[PBEsol] HgGaAl4Se8 in F-43m, cubic: density of states within about 0.4 eV of the Fermi level = 0.141 states/eV per atom
[r2SCAN] Mn2ZnS3 in C2/m, C2/m order (remark: not the ground state): computed band gap = 0.00 eV
[PBE] RuOCl2, two-dimensional (2D) nanosheet, +2% biaxial strain in its plane: work function = 5.83 eV
[PBE] SrV2O6 in Fm-3m (remark: doubtful: the gap is so narrow that the bands may be crossed or inverted): computed smallest direct gap = 0.029 eV